Computed values

[HISS+SOC] Ti4MoCo [Cmmm]: average DOS within approximately ±0.2 eV of the Fermi level = 0.849 states/eV per atom
[HSE06+D3(BJ)] Zr2TaS5Te [Cm] (remark: doubtful): average DOS within approximately ±0.2 eV of the Fermi level = 0.294 states/eV per atom
[LDA] Mg2LaSmCu4 [P-6m2], +1% uniaxial strain along [0001]: average DOS within approximately ±0.2 eV of the Fermi level = 2.110 states/eV per atom, spin polarization around the Fermi energy = 73.23 %, highest spin magnetic moment among all atomic sites = 5.546 μ_B
[PBEsol] Y2CrRu2 [Immm]: average DOS within approximately ±0.2 eV of the Fermi level = 0.967 states/eV per atom, arithmetic mean of the Voigt and Reuss shear moduli = 38.71 GPa, Young's modulus (Voigt–Reuss–Hill average) = 105.9 GPa, Poisson's ratio νH in the Hill approximation = 0.368, isotropic aggregate VP = 4.929 km s⁻¹, transverse sound velocity vt of the polycrystalline aggregate = 2.253 km s⁻¹
[PBEsol] YPdAu4 [F-43m]: average DOS within approximately ±0.2 eV of the Fermi level = 0.529 states/eV per atom
[r²SCAN-L] PtAl [R-3m]: average DOS within approximately ±0.2 eV of the Fermi level = 0.350 states/eV per atom, average band velocity magnitude at EF = 8.577 10⁵ m/s
[LDA] Hf2NbSb [P4/mmm]: average DOS within approximately ±0.2 eV of the Fermi level = 0.642 states/eV per atom, average band velocity magnitude at EF = 4.181 10⁵ m/s
[r2SCAN] TiWRu3Co3 [P-4m2], biaxially strained by +2% in the (100) plane: average DOS within approximately ±0.2 eV of the Fermi level = 1.066 states/eV per atom, total energy per atom referenced to zero strain = 9.207 meV/atom, average in-plane normal stress (+ tensile, − compressive) = 5.738 GPa
[r2SCAN] PtCo3Al4 [Im-3m]: average DOS within approximately ±0.2 eV of the Fermi level = 0.318 states/eV per atom, spin polarization around the Fermi energy = 35.28 %, arithmetic mean of the Voigt and Reuss shear moduli = 100.2 GPa, Young's modulus (Voigt–Reuss–Hill average) = 253.4 GPa, elastic constant C11 = 261.0 GPa, elastic constant C12 = 138.1 GPa
[HSE06] HfZrIr6B [F-43m]: average DOS within approximately ±0.2 eV of the Fermi level = 0.290 states/eV per atom
[WC] Hf4NbN4 [I4/m]: average DOS within approximately ±0.2 eV of the Fermi level = 0.336 states/eV per atom
[PBEsol] Fr2CuF5 [P4/mmm] (remark: doubtful: the average over energy may be far from the value at the Fermi level itself, and can even change the other way): average DOS within approximately ±0.2 eV of the Fermi level = 0.478 states/eV per atom
[r2SCAN] RhCo2Ru2Al5 [P4/mmm] (remark: doubtful): average DOS within approximately ±0.2 eV of the Fermi level = 0.403 states/eV per atom
[PBEsol] RhPt5Ag4 [P4/mmm]: average DOS within approximately ±0.2 eV of the Fermi level = 0.959 states/eV per atom, arithmetic mean of the Voigt and Reuss shear moduli = 58.81 GPa, Young's modulus (Voigt–Reuss–Hill average) = 161.0 GPa, elastic constant C11 = 335.7 GPa, elastic constant C12 = 129.9 GPa, elastic constant C13 = 167.9 GPa
[TM] Mo4CuPt2Ni [Amm2]: average DOS within approximately ±0.2 eV of the Fermi level = 1.008 states/eV per atom
[optB86b-vdW] MnGeS4 [C2/m]: average DOS within approximately ±0.2 eV of the Fermi level = 0.282 states/eV per atom, spin polarization around the Fermi energy = 8.60 %, highest spin magnetic moment among all atomic sites = 2.777 μ_B
[r2SCAN] BaRh2P2 [I4/mmm]: average DOS within approximately ±0.2 eV of the Fermi level = 0.667 states/eV per atom
[r²SCAN+rVV10] Ta5Nb [P-3m1] (remark: doubtful): average DOS within approximately ±0.2 eV of the Fermi level = 1.209 states/eV per atom
[HSE06] InS2 [P-3m1]: average DOS within approximately ±0.2 eV of the Fermi level = 0.534 states/eV per atom, average band velocity magnitude at EF = 5.931 10⁵ m/s
[r²SCAN+rVV10] Ti4MnPd3 [P4/mmm]: average DOS within approximately ±0.2 eV of the Fermi level = 1.030 states/eV per atom
[PBEsol] Ni3CuAl2 [P3m1], +2.4% equibiaxial strain in (11-20), other strain components zero: average DOS within approximately ±0.2 eV of the Fermi level = 0.767 states/eV per atom, total energy per atom referenced to zero strain = 15.28 meV/atom, average in-plane normal stress (+ tensile, − compressive) = 8.177 GPa
[r2SCAN] La3ZrIr2Rh2 [P4mm]: average DOS within approximately ±0.2 eV of the Fermi level = 0.559 states/eV per atom
[LDA] MnTe2 [Cmce]: average DOS within approximately ±0.2 eV of the Fermi level = 0.695 states/eV per atom, spin polarization around the Fermi energy = -44.97 %, highest spin magnetic moment among all atomic sites = 2.287 μ_B [observed: MnTe2 (pyrite, Pa-3): ordered moment 5 μB (for Mn)]
[PBEsol] HfFe4Al [F-43m], spin arrangement: tetrahedral (remark: doubtful): average DOS within approximately ±0.2 eV of the Fermi level = 1.272 states/eV per atom